{"formula": "amorphous InGaZnO4 with a low mass density of 5.53 g cm⁻³", "case": "O atom (bonded to 1 In, 1 Ga and 2 Zn at 1.87 to 2.48 Å), pristine, quenched model 2", "xc": "LAK on r2SCAN geometries", "remark": "such values missed their lab check; a learned potential made the glass", "quadrupole coupling C_Q of ¹⁷O [MHz]": 3.10}
{"formula": "amorphous In-Ga-O with In:Ga = 3:1", "case": "O atom (bonded to 4 In; 3.80 Å from the defect) at interstitial H (charge +1; as a hydroxyl; nearest metals In at 2.7 Å, In at 2.8 Å, In at 2.8 Å, In at 3.0 Å and In at 3.0 Å)", "xc": "r²SCAN", "remark": "such values missed their lab check; a learned potential made the glass; includes a lasting rearrangement of the glass", "quadrupole coupling C_Q of ¹⁷O [MHz]": -2.84, "field-gradient asymmetry η": 0.66}